{"compound": "CaAgTeF", "space_group": "P4/nmm, tetragonal", "system": "+1% axial strain along [001] at fixed cross-section", "method": "DFT (PBEsol)", "remark": "doubtful", "hole mass (harmonic mean over directions) [m_e]": 0.406}
{"compound": "Sr₂IrH₅", "space_group": "I4mm, tetragonal", "method": "HSE06 hybrid DFT", "calculated band gap [eV]": 1.19}
{"compound": "C₆H₁₂N₂S₄", "space_group": "P1̄, triclinic", "system": "P = 1 GPa", "method": "r2SCAN+D3(BJ)", "remark": "doubtful", "electron effective mass [m_e]": 0.58}
{"compound": "Nb₃Se₄", "space_group": "P6₃/m, hexagonal", "method": "r2SCAN+SOC", "formation energy [eV/atom]": -1.03}
{"compound": "Zr2Nb2CN3", "space_group": "Imm2", "method": "SevenNet-l3i5 (machine-learned potential)", "remark": "without LO-TO splitting", "highest zone-center phonon [cm-1]": 519}
{"compound": "Ca2Ni4AgBi3", "space_group": "P-4m2", "method": "HISS", "density of states within about 0.2 eV of the Fermi level [states/eV per atom]": 0.374}
{"compound": "Ba₂Au₃Pb₄As", "space_group": "P4̄m2, tetragonal", "method": "HISS", "remark": "doubtful", "density of states within about 0.2 eV of the Fermi level [states/eV per atom]": 0.385}
{"compound": "Na3CrI6", "space_group": "P-31c", "method": "PET-OMat-S (machine-learned potential)", "remark": "without LO-TO splitting", "highest zone-center phonon [cm-1]": 215}